Computed values

Calculations on rhombohedral ScKTeSe (R3m, #160) with r2SCAN+rVV10 yield a vibrational free energy (50 K) of 24 meV/atom, a vibrational free energy (100 K) of 19 meV/atom, a vibrational free energy (200 K) of -4 meV/atom, a vibrational free energy (298 K) of -38 meV/atom, a vibrational free energy (600 K) of -188 meV/atom and a vibrational free energy (1000 K) of -445 meV/atom.
Calculations on β-ZrNCl with r2SCAN+rVV10 yield a vibrational free energy (50 K) of 60 meV/atom, a vibrational free energy (100 K) of 58 meV/atom, a vibrational free energy (200 K) of 48 meV/atom, a vibrational free energy (298 K) of 30 meV/atom, a vibrational free energy (600 K) of -63 meV/atom and a vibrational free energy (1000 K) of -242 meV/atom.